wurtzite-stannite Cu2CdGeS4 (Pmn2_1) by DFT-r2SCAN → c-axis κ_lat at 300 K from first-principles Boltzmann transport (r²SCAN) 4.73 W m-1 K-1
tetragonal Be1 Cu2 Si1 Te4 (I-4), temperature: 300 by DFT-r2SCAN → c-axis κ_lat at 300 K from first-principles Boltzmann transport (r²SCAN) 11.35 W m-1 K-1
orthorhombic Al1 Ga2 N3 (Cmc2_1), temperature: 300, grain: 20 by DFT-r2SCAN → c-axis κ_lat at 300 K from first-principles Boltzmann transport (r²SCAN) 124.67 W m-1 K-1
orthorhombic Be1 O2 Zn1 (Pna2_1), temperature: 300 by DFT-r2SCAN → c-axis κ_lat at 300 K from first-principles Boltzmann transport (r²SCAN) 23.97 W m-1 K-1
monoclinic As1 Cd2 Ge2 P3 (C2), temperature: 300 by r2SCAN+rVV10 → c-axis κ_lat at 300 K from first-principles Boltzmann transport (r²SCAN) 10.83 W m-1 K-1
tetragonal Cu2 Mg1 S4 Sn1 (I-4), temperature: 300 by r2SCAN+rVV10 → c-axis κ_lat at 300 K from first-principles Boltzmann transport (r²SCAN) 6.37 W m-1 K-1
orthorhombic ordered Mg0.75Zn0.25Se (Pmn2_1), temperature: 300 by DFT-r2SCAN → c-axis κ_lat at 300 K from first-principles Boltzmann transport (r²SCAN) 12.51 W m-1 K-1
tetragonal ordered In0.75Al0.25P (I-42m), temperature: 300 by DFT-r2SCAN → c-axis κ_lat at 300 K from first-principles Boltzmann transport (r²SCAN) 33.77 W m-1 K-1
monoclinic O4 Pb1 Zr1 (P2/c), temperature: 300 by DFT-r2SCAN → c-axis κ_lat at 300 K from first-principles Boltzmann transport (r²SCAN) 10.36 W m-1 K-1
tetragonal Be1 Cd3 Te4 (I-42m), temperature: 300 by DFT-r2SCAN → c-axis κ_lat at 300 K from first-principles Boltzmann transport (r²SCAN) 3.88 W m-1 K-1, κL(isotopically pure)/κL(natural) − 1 (r2SCAN, 300 K) 1.81 %
orthorhombic Au1 Rb1 S2 Zn1 (Cccm), temperature: 300 by DFT-r2SCAN → c-axis κ_lat at 300 K from first-principles Boltzmann transport (r²SCAN) 1.15 W m-1 K-1
tetragonal Al1 In1 Mg1 S4 (P4_122), temperature: 300 by r2SCAN+rVV10 → c-axis κ_lat at 300 K from first-principles Boltzmann transport (r²SCAN) 6.57 W m-1 K-1
triclinic Ag2 Cd1 Se2 Sn1 Te2 (P1), temperature: 300 by r2SCAN+rVV10 → c-axis κ_lat at 300 K from first-principles Boltzmann transport (r²SCAN) 0.64 W m-1 K-1
orthorhombic Ca1 Nb2 O4 (Pbcm), temperature: 300 by DFT-r2SCAN → c-axis κ_lat at 300 K from first-principles Boltzmann transport (r²SCAN) 4.94 W m-1 K-1
orthorhombic Bi1 La3 O6 (Cmcm), temperature: 300 by DFT-r2SCAN → c-axis κ_lat at 300 K from first-principles Boltzmann transport (r²SCAN) 5.73 W m-1 K-1
Ge3P4 (I-42m), temperature: 300 by DFT-r2SCAN → c-axis κ_lat at 300 K from first-principles Boltzmann transport (r²SCAN) 21.99 W m-1 K-1